{"compound": "substrate-free alpha-Al2O3 film (R-3c corundum) with (0001) orientation and 7 layers of cations", "system": "p(2×2), bare surfaces, 1 La_Al per 78 Å² cell in the top cation layer, hkl on a = 4.8, b = 4.8, c = 13.0 Å", "method": "r2SCAN+rVV10", "remark": "this method missed its lab check", "segregation energy E_seg relative to the centre of the film (negative if favourable) [eV per La]": -4.804}
{"compound": "6-cation-layer rutile (P42/mnm) TiO2(110) slab in vacuum", "system": "La-doped on Ti sites in a 2×1 cell, 2 La and 1 O vacancy per 38 Å² cell, bare, dopants in the outermost cation layer", "method": "r2SCAN on r2SCAN+rVV10 geometries", "remark": "the same calculation in r2SCAN+rVV10 missed its lab check", "segregation energy E_seg relative to the centre of the film (negative if favourable) [eV per La]": -0.304}
{"compound": "slab model of the orthorhombic Pca21 Hf0.5Zr0.5O2 (010) surface (free-standing, 6 cation layers)", "system": "polar axis c, Hf and Zr in alternate planes, 2×1 cell, bare, doped with 2 La for Hf and 1 O vacancy per 53 Å² cell, dopants in the outermost cation layer", "method": "one-shot HSE06 on r2SCAN+rVV10 orbitals and geometries", "remark": "the same calculation in r2SCAN+rVV10 missed its lab check; includes a lasting rearrangement of the host; the doped film is only metastable with the dopants in the middle", "segregation energy E_seg relative to the centre of the film (negative if favourable) [eV per La]": -0.590}
{"compound": "slab model of the orthorhombic Pca21 ZrO2 (111) surface (free-standing, 6 cation layers)", "system": "polar c axis, 1×2 cell, 2 OH⁻ on the P+ face and 2 H⁺ on the P− face, 2 La_Zr + 1 V_O per 92 Å² cell, La in the outermost cation layer of the P+ face", "method": "LDA on r2SCAN+rVV10 geometries", "remark": "the same calculation in r2SCAN+rVV10 missed its lab check", "segregation energy E_seg relative to the centre of the film (negative if favourable) [eV per La]": -2.009}